First-principles data

## individual Hf atom on the (100) surface of Rh
r2SCAN+rVV10 results
remark: this method missed its lab check on barriers; the program warned about an electronic state
adatom migration barrier for hopping in the most favorable direction: 1.006 eV
exchange diffusion barrier with a surface atom: 1.440 eV

## aqueous Si–H oxidation of SiH2(OH)-H with H2O2 as the oxidant, 3 more waters included explicitly, 1 mol dm⁻³ etchant, oxidation proceeds stepwise
ωB97M-V/C-PCM//B3LYP-D4 results
remark: this method missed its lab check
free energy of activation ΔG_act (25 °C, max. rise from reactants or any prior minimum): 113.2 kJ/mol
log10 of the per-bond transition state theory rate in s⁻¹ at 25 °C in 1 M etchant: -7.0

## Ge–H oxidation in GeH(SiH3)F–H (SiGe cluster model) by H2O2(aq), 3 additional explicit water molecules, 1 M etchant, single-step oxidation, alternative to the lowest pathway found
ωB97M-V/SMD//B3LYP-D4 results
remark: this method missed its lab check; probably too high, as this functional overestimates saddles with a long O-O bond; ωB97M-V's barriers for Ge and SiGe are far above those from measured etch rates
free energy of activation ΔG_act (25 °C, max. rise from reactants or any prior minimum): 146.4 kJ/mol

## amorphous Ga2O3, Ga atom (bonded to 4 O at 1.82 to 1.89 Å) (the 4th highest in coupling of 4 such), defect-free, quenched sample 8
r2SCAN results
remark: such values missed their lab check; a learned potential made the glass
⁷¹Ga quadrupole coupling constant (C_Q): -22.4 MHz
electric-field-gradient (EFG) asymmetry η: 0.65

## reaction TiCpCl3* → Ti(cyclo[CCHCHCHCH])Cl3* + H* on Al-terminated Al3Ti(110) precovered with 7.1 CH3 per nm², in-plane cell area 1.4 nm²
harmonic transition-state theory on optB88-vdW//rev-vdW-DF2 results
remark: the same calculation in rev-vdW-DF2 missed its lab check on clean surfaces' barriers; an adsorbed state may be short-lived; the layer has a lower arrangement that the search missed; the search may have missed a lower arrangement of the layer; the layer is metastable; may be too fast, as any rise to the separated fragments isn't counted
log10 k_fwd (s⁻¹) at 200 °C: -10.1
log10 k_fwd (s⁻¹) at 300 °C: -6.1
log10 k_fwd (s⁻¹) at 400 °C: -3.3

## ordered In0.75Al0.25As (#215), Rh atom occupying an Al lattice site, atomically ordered alloy
r2SCAN+rVV10 with HSE06 band edges results
remark: spin-orbit coupling matters here, and is left out; less sure for a partly filled d or f shell; a charge may not be stable
(2+/+) defect level above the top of the valence band: 0.23 eV
(2+/+) defect level below the bottom of the conduction band: 0.81 eV

## Si$_2$Cl$_6$* → SiCl$_2$SiCl$_3$* + Cl* on Co/Si-terminated CoSi$_2$(110)
rev-vdW-DF2 results
remark: DFT didn't follow the whole path
dTS(Cl-Si), breaking bond: 2.17 Å
modulus of the imaginary harmonic frequency of the transition structure on a rigid slab: 31 cm^-1
net atomic Bader charges summed over the adsorbate in the transition state: -0.30 e
zero-point energy correction to the forward activation energy: -0.02 eV

## reaction Ni(iPr-amd)2* → Ni(CH3CH(CH3)NC(CH2)NCH(CH3)CH3)(iPr-amd)* + H* on Ni/Si-terminated NiSi(111) precovered with 0.6 iPr-amd per nm², 1.54 nm² cell, iPr-amd: N,N'-diisopropylacetamidinate
harmonic transition-state theory on optB88-vdW//rev-vdW-DF2 results
remark: the same calculation in rev-vdW-DF2 missed its lab check on clean surfaces' barriers; the surface itself rearranges; may be too fast, as any rise to the separated fragments isn't counted
log10 k_fwd (s⁻¹) at 200 °C: -1.2
log10 k_fwd (s⁻¹) at 300 °C: 1.3
log10 k_fwd (s⁻¹) at 400 °C: 3.1

## gas-phase protolysis Ti(CH3)2Cp2 + HCl → Ti(CH3)Cp2Cl + CH4
ωB97M-V//ωB97X-D3(BJ) results
remark: this method missed its lab check on activation energies
ΔH‡(298 K) relative to separated reactants on the singlet surface: 15.2 kJ/mol

## gaseous NbCl4(NHMe), name: tetrachloro(methylamido)niobium
binary-encounter-Bethe (BEB) theory on G0W0 levels//ωB97X-D3(BJ) results
remark: not checked against measurements
electron-impact ionization rate constant (Maxwellian EEDF, Te = 2 eV): 4.7e-16 m³/s
electron-impact ionization rate constant (Maxwellian EEDF, Te = 3 eV): 4.5e-15 m³/s
electron-impact ionization rate constant (Maxwellian EEDF, Te = 5 eV): 3.2e-14 m³/s
electron-impact ionization rate constant (Maxwellian EEDF, Te = 10 eV): 1.7e-13 m³/s

## amorphous SiO2 with 1.4 free OH per nm², etch step (*O)2Si(OH)2 + H2O(g) → (*O)Si(OH)3 + *OH (H2O breaking the Si-O back bond, with a neighbouring group of the surface as the proton's relay; once the site has reacted with 1 H2O), at the Si that starts bonded to O at 1.61, O at 1.63, O at 1.63 and O at 1.64 Å, whose 1.63 Å bond breaks, 1.45 nm² cell
r2SCAN+rVV10 results
remark: one patch of a glass that a learned potential made; one site of one small amorphous model; the surface is metastable, as it has a lower form
vibrational zero-point correction to ΔE_ads of the unreacted molecule: 0.11 eV

## amorphous In-Ga oxide (In:Ga = 1:1), O atom (bonded to 3 Ga; 2.92 Å from the defect) at an O vacancy holding one H (charge -1; as H on metal; the missing O was bonded to 1 In and 2 Ga; nearest metals Ga at 1.7 Å, In at 2.0 Å, Ga at 3.0 Å, Ga at 3.5 Å and Ga at 3.5 Å)
LAK on r2SCAN geometries results
remark: such values missed their lab check; a learned potential made the glass; it may ionize in a larger cell; metals trap two of the electrons, and in HSE06 such forms are almost never as stable as charge +1; includes a lasting rearrangement of the glass
NQCC C_Q for ¹⁷O: 3.67 MHz